DFT results

We ran HSE06 on the (110) face of orthorhombic Zn3Zr2 (Fdd2) (7.7 Å thin film) and found that its work function φ is 3.24 eV.

When the (11-20) face of trigonal C4SiTa2Zr (P3m1) (6.7 Å thin film) is calculated with HISS+SOC, the theoretical direct gap Eg,dir is 0.982 eV.

When a tin-on-silicon substitution (SnSi) in CSiTi2 MAX phase (site fraction 1/8) is calculated with r2SCAN+rVV10, the energy of substitution is 0.49 eV.

We ran vdW-DF2 on orthorhombic Pd2Pt6Ru (Immm) (remark: doubtful) and found that its magnetic moment per atom is 0.52 Bohr magnetons per atom.